Within MACE-MPA-0 (machine-learned potential), a neutral In interstitial in Co2In3 (space group P-3m1) (30-atom cell, In-rich) is found to have a formation enthalpy of 1.76 eV.